Simulation summary

## unsupported 6-cation-layer Hf0.5Zr0.5O2 (100) slab cleaved from the monoclinic P21/c phase, Hf/Zr/Hf/Zr plane sequence, 1 substitutional NH on O sites per side per 27 Å² cell
one-shot HSE06 on r2SCAN+rVV10 orbitals and geometries results
remark: not checked against measurements; sensitive to the arrangement of H; the k-mesh can miss a band edge
mean IE of the two faces: 6.85 eV
Eea averaged over the two sides: 1.60 eV
theoretical electronic band gap (counting any surface states): 5.25 eV

## unsupported 5-cation-layer HfO2 (111) slab cleaved from the monoclinic P21/c phase, surface substitution 3 O → 2 N, coverage 1 per 49 Å² on each side
r2SCAN+rVV10 results
remark: not checked against measurements; the k-mesh can miss a band edge
mean IE of the two faces: 6.17 eV
Eea averaged over the two sides: 2.31 eV
theoretical electronic band gap (counting any surface states): 3.86 eV

## a free-standing (100) film of 6 cation layers cut from antipolar orthorhombic (Pbca) ZrO2, indexed on a 10.1 × 5.3 × 5.1 Å cell, at +3% biaxial strain, bare
r2SCAN+rVV10 results
remark: the same calculation in HSE06 missed its lab check; it may have no barrier to the lower form; only metastable; the k-mesh can miss a band edge
ionization energy (IE) from the bulk VBM to the mean vacuum level of the two faces: 7.92 eV